Calculated properties

formula, space group, case, theory, remark, result
NiPtSi2 (nickel platinum silicide), Pmn21, -, optB86b-vdW, doubtful: it includes the strain energy of another functional's geometry, formation energy -0.6 eV per atom
Cd2HgTe3 (cadmium mercury telluride), -, "(010) film, approx. thickness: 14 Å, orientation: {110} (parent cubic basis)", HISS, -, electron affinity 3.8 eV
BaBiLaNiO6, Cm, "neutral antisite Bi on the La sublattice (BiLa), vs. pure elements, 40 atoms/cell", optB88-vdW, doubtful: it includes the strain energy of another functional's geometry, formation energy 6.4 eV
Si(010) slab, P21/m, H-terminated 9.6 Å slab, HLE16, -, electron affinity 4.0 eV
Ti3MoSi4 (titanium molybdenum silicide), Pmmm, "neutral Mo vacancy defect (VMo), vs. pure elements, 32 atoms/cell", DFT-PBEsol, -, formation energy 1.2 eV
Mg5ZnGa4 intermetallic, P4/mmm, "neutral Ga vacancy defect (VGa) (site 2 of 2), 40-atom supercell", DFT-HSE06, -, density of states within about 0.4 eV of the Fermi level 0.319 states/eV per atom
La2CrO6 (lanthanum chromium oxide), C2/c, "(001) surface plane, film 4.0 angstroms in thickness", DFT-HSE06, -, electron affinity 2.3 eV
LiSnS2 (lithium tin sulfide), R-3m, "(10-10) surface plane, film 4.3 angstroms in thickness", TASK, doubtful: a label or description may not fit the structure that was computed, electron affinity 4.2 eV
In2GaAl3N6 (indium gallium aluminum nitride), Pm, "Si substitutional on N (SiN) (site 2 of 6), doped with 16.7% silicon", DFT-PBEsol, doubtful, net spin moment of the cell 0.238 μB; largest spin moment on one atom 0.089 μB
As3Ba4La4Sb, Amm2, -, HSEsol, -, calculated band gap 0.0 eV
Bi3SSc6Te2, C2/m, -, DFT-PBEsol, -, formation energy -1.1 eV per atom
HfZn3Al3 intermetallic, R-3m, -, r²SCAN+SOC, -, volume 18 Å³ per atom
AsNpTe, P4/nmm, "Sb substitutional on Te (SbTe), doped with 25% antimony", HISS, -, net spin moment of the cell 13.28 μB; largest spin moment on one atom 3.689 μB
ScGe3 (scandium germanide), Cmcm, "(001) surface plane, film 5.7 angstroms in thickness", DFT-HSE06, doubtful: it includes the strain energy of another functional's geometry, surface energy 1.2 J/m²
Y3NiZn2Al3, P-62m, -, DFT-r2SCAN, -, lattice constant a 6.980 Å; lattice constant c 4.158 Å
AgCuIrMg3Y3, P3, "neutral antisite Cu on the Mg sublattice (CuMg), 27-atom supercell", vdW-DF-C09, -, density of states within about 0.4 eV of the Fermi level 0.744 states/eV per atom
Co4Ni intermetallic, I4/m, -, r²SCAN+rVV10, -, volume 11 Å³ per atom
Sc2CoAs (scandium cobalt arsenide), Amm2, "(010) surface plane, film 10.7 angstroms in thickness", DFT-PBEsol, -, density of states within about 0.2 eV of the Fermi level 0.640 states/eV per atom; spin polarisation near the Fermi level -5.42 %; largest spin moment on one atom 0.661 μB
Ca2Mg6Y, P6/mmm, "(11-20) surface, 13.6 Å film", r²SCAN+SOC, -, work function 3.7 eV
CGe3Si(010) slab, Cm, film 5.5 angstroms in thickness, DFT-r2SCAN, -, mean distance to the nearest neighbour 2.087 Å; distance between the film's outermost nuclei 4.756 Å; shortest distance between two atoms 1.505 Å
CrZnSF5, P1, "Al substituting for Zn (4-fold site), 1 in 4", DFT-PBEsol, -, substitution energy -3.5 eV
Sr2FeTaO6 (strontium iron tantalum oxide), -, "(010) film, ≈11-Å-thick layer", DFT-PBEsol, not the ground state; doubtful: the gap is so narrow that the bands may be crossed or inverted, calculated band gap 0.1 eV
Pt2Co3NiCu2Ru8, I4mm, -, DFT-r2SCAN, doubtful: the cell isn't fully relaxed, volume 13 Å³ per atom
CoCu2Al8 intermetallic, C2/m, -, SevenNet-l3i5 (machine-learned potential), -, volume 15 Å³ per atom